DFT results

With r2SCAN meta-GGA, we obtain for PtRhSr<sub>4</sub> (C2/c) a compression modulus of 31 GPa.
Calculations on PdTa<sub>2</sub>S<sub>6</sub> (C2/m) with r2SCAN+rVV10 yield a compression modulus of 48 GPa.
Calculations on GdNiBi (F-43m) with DFT (PBEsol) yield a compression modulus of 88 GPa.
Calculations on Sr12Mn6O23 (P-1) with r2SCAN+U+rVV10 yield a compression modulus of 131 GPa.
Calculations on AlGd<sub>3</sub>O (P4/mbm) with r2SCAN meta-GGA yield a compression modulus of 79 GPa.
With r2SCAN meta-GGA, we obtain for CdNiZr (Cmcm) a compression modulus of 102 GPa.
With r2SCAN meta-GGA, we obtain for Sc2Pd3Ag3 (P63/mmc) a compression modulus of 129 GPa.
With r2SCAN meta-GGA, we obtain for In<sub>2</sub>Sr<sub>3</sub>P<sub>4</sub> (Pnnm) a compression modulus of 46 GPa.
Calculations on YPd2Sn (Fm-3m) with DFT (PBEsol) yield a compression modulus of 124 GPa.
Calculations on chalcopyrite CdSiP<sub>2</sub> with r2SCAN meta-GGA yield a compression modulus of 84 GPa. Experimentally, it has a bulk modulus of 97 GPa (chalcopyrite).
With r2SCAN meta-GGA, we obtain for Ti7AgAl24 (P4/mmm) a compression modulus of 112 GPa.
Calculations on La<sub>3</sub>Si<sub>2</sub>O<sub>7</sub>Cl<sub>3</sub> (P2<sub>1</sub>) with r2SCAN meta-GGA yield a compression modulus of 85 GPa.
Calculations on Pd<sub>3</sub>FeLi<sub>2</sub> (Cmmm) with r2SCAN meta-GGA yield a compression modulus of 105 GPa.
Calculations on Al<sub>2</sub>Mg<sub>10</sub>Ba (Fmmm) with r2SCAN meta-GGA yield a compression modulus of 39 GPa.
With r2SCAN+rVV10, we obtain for IrZrSi (Pnma) a compression modulus of 220 GPa.
With r2SCAN+rVV10, we obtain for NiLaAs (P6<sub>3</sub>/mmc) a compression modulus of 107 GPa.
Calculations on NiAs-type MnSb with r2SCAN meta-GGA yield a compression modulus of 54 GPa.
Calculations on La2MgCo2 (Cmmm) with DFT (PBEsol) yield a compression modulus of 49 GPa.
Calculations on Ti8AlC4 (I4/m) with r2SCAN meta-GGA yield a compression modulus of 154 GPa.
Calculations on ZnBa<sub>2</sub>S<sub>3</sub> (Pnma) with r2SCAN+rVV10 yield a compression modulus of 49 GPa.
With r2SCAN+rVV10, we obtain for CaSc2S4 (Pnma) a compression modulus of 79 GPa.
Calculations on GaNi<sub>2</sub>O<sub>4</sub> (Fd-3m) with DFT (PBEsol) yield a compression modulus of 207 GPa.
With r2SCAN meta-GGA, we obtain for Hg<sub>3</sub>Te<sub>2</sub>Se (Cc) a compression modulus of 43 GPa.
With r2SCAN+rVV10, we obtain for In<sub>31</sub>PtSb<sub>32</sub> (P-43m) a compression modulus of 46 GPa.
With r2SCAN meta-GGA, we obtain for W<sub>2</sub>Y<sub>2</sub>O<sub>7</sub> (R3m) a compression modulus of 181 GPa.
With r2SCAN meta-GGA, we obtain for Pd<sub>8</sub>Te (I4/mmm) a compression modulus of 170 GPa.
Calculations on CuCrO4 (Cmcm) with r2SCAN+U+rVV10 yield a compression modulus of 87 GPa.
With r2SCAN+rVV10, we obtain for ZrHoSb (I4/mmm) a compression modulus of 86 GPa.
With r2SCAN meta-GGA, we obtain for SnRh<sub>2</sub>U (I4/mmm) a compression modulus of 155 GPa.
Calculations on ScBiO<sub>4</sub> (Cmmm) with r2SCAN meta-GGA yield a compression modulus of 166 GPa.
With r2SCAN+rVV10, we obtain for Lu2SI2 (P-3m1) a compression modulus of 35 GPa.
With r2SCAN meta-GGA, we obtain for Ir<sub>5</sub>Sc<sub>3</sub>Si<sub>2</sub> (P4/mbm) a compression modulus of 204 GPa.